Calculated properties

* Hf1 O4 Zr1 [#7], Sc_Hf-W_Hf associate, polar orthorhombic phase, Hf and Zr in alternate (001) planes, charge 0, spin 1/2, about C1 symmetry, nucleus: Zr with 7 O at 2.03 to 2.25 Å, 3.47 Å from the atom with the most spin: DD-PBE0 on HSE06 geometries (remark: hardly checked against measurements for such a metal; the isotropic part is numerically unsure by about 3 MHz; the isotropic part lacks core polarization) ⁹¹Zr isotropic hyperfine coupling constant -11.9 MHz
* monoclinic ZrO2 [P21/c], Ga on Zr's site next to interstitial F, charge -1, spin 1/2, about C1 symmetry, nucleus: Zr with 8 O at 2.05 to 2.36 Å, 2.22 Å from the atom with the most spin: HSE06 hybrid DFT (remark: this charge is never the stable one; the isotropic part is numerically unsure by about 3 MHz; the isotropic part lacks core polarization) ⁹¹Zr isotropic hyperfine coupling constant 14.0 MHz